{"formula": "adsorbate-free cubic-phase TaN(100) with structural distortion", "case": "surface Ta atom (bonded to 5 N, and to O of the adsorbate; 0.6 Å below the adsorbate-free surface's top heavy atom; one of 3 alike) beside intact adsorbed Si(OEt)4, coverage = 0.65/nm2", "xc": "r2SCAN ΔSCF on r2SCAN+rVV10 geometries", "remark": "its lab check passed, but had no case like this; the thin slab distorts; the surface is metastable, as it has a lower form; the slab is probably too thin, so it may be 0.4 eV off", "Ta 4f7/2 CLS relative to the substrate component [eV]": -0.05, "initial-state contribution to the Ta 4f7/2 core-level shift relative to the substrate peak [eV]": -0.18, "core-hole screening contribution to the Ta 4f7/2 BE shift relative to the substrate signal [eV]": 0.13}
{"formula": "β-gallium sesquioxide", "sg": "C2/m", "case": "Si–Mg defect pair (Si_Ga–Mg_Ga), charge +1, spin 1/2, on the Ga site with 4 O at a mean 1.84 Å and the Ga site with 6 O at a mean 2.00 Å, about C1 symmetry, nucleus: O with 2 Ga at 1.92 to 2.09 Å and 1 Mg at 2.14 Å, with the most spin", "xc": "DFT-HSE06", "integrated p spin density inside the atomic PAW sphere [electrons]": 0.698}
{"formula": "Ga3AlP4", "sg": "P-43m", "case": "substitutional Si on the P site (Si_P), ordered alloy, at the chemical-potential limit that minimizes the defect formation energy, μ_Si = 0 eV and μ_P = -1.05 eV referenced to the elements", "xc": "r2SCAN with HSE06 band edges", "remark": "the defect may not keep this charge in a larger cell; not checked against measurements", "ΔEf(q = +1) with the Fermi energy at the VBM [eV]": 1.91}
{"formula": "bare (10-10) face of GaN", "case": "surface Ga atom (bonded to 3 N, and to N of the adsorbate; level with the adsorbate-free surface's top heavy atom) beside intact adsorbed pyridine, coverage = 1.01/nm2", "xc": "HSE06 ΔSCF on r2SCAN+rVV10 geometries", "remark": "its lab check passed, but had no case like this", "Ga 2p3/2 CLS relative to the substrate component [eV]": 0.37}
{"formula": "the gas-phase abstraction Cu(P(CH3)3)Cp + H → Cu(P(CH2)(CH3)2)Cp + H2", "xc": "ωB97M-V//ωB97X-D3(BJ)", "remark": "this method missed its lab check on activation energies", "enthalpy of activation at 298 K (doublet pathway, from separated reactants) [kJ mol⁻¹]": 35.9}
{"formula": "otherwise clean 2×1-reconstructed Si(001) surface", "case": "reaction F* + H* → HF(g) (recombinative desorption) at neighbouring atoms of two dimers in one row (Si-F and Ge-H), calculated in a cell of 2.36 square nanometers", "xc": "transition-state theory on r2SCAN+rVV10", "remark": "this method missed its lab check on barriers; the reference surface relaxed to a lower form", "log₁₀(k/s⁻¹) for barrier crossing at 400 °C": -5.3, "log₁₀(k/s⁻¹) for barrier crossing at 600 °C": -1.0, "log₁₀(k/s⁻¹) for barrier crossing at 800 °C": 1.7, "log₁₀(k/s⁻¹) for barrier crossing at 1000 °C": 3.5}
{"formula": "reaction Rh(CH2CHCHCH2)(Cp)* + O* → Rh(Cp)* + CH2CHCH(CH2)O* on Rh(100)", "xc": "optB88-vdW//rev-vdW-DF2", "remark": "the same calculation in rev-vdW-DF2 missed its lab check; an adsorbate's ring lies on the surface, and has nearly left its metal; the saddle is only one stage's, and another may be higher; a lower path, on which other bonds change too, may exist; DFT didn't follow the whole path", "activation energy Ea (reference: reactants adsorbed separately) [eV]": 2.39}
{"formula": "amorphous In-Ga-Zn oxide (In:Ga:Zn = 1:4:1)", "case": "Ga atom (bonded to 4 O; 3.88 Å from the defect) at an O vacancy holding one H (charge -1; as H on metal; the missing O was bonded to 1 In and 2 Ga; nearest metals In at 1.7 Å, Ga at 1.9 Å, Ga at 1.9 Å, Ga at 3.2 Å and Ga at 3.6 Å)", "xc": "DFT-r2SCAN", "remark": "such values missed their lab check; a learned potential made the glass; metals trap two of the electrons, and in HSE06 such forms are almost never as stable as charge +1", "quadrupole interaction constant C_Q of the ⁷¹Ga nucleus [MHz]": -22.0, "asymmetry parameter η of the electric field gradient tensor": 0.47}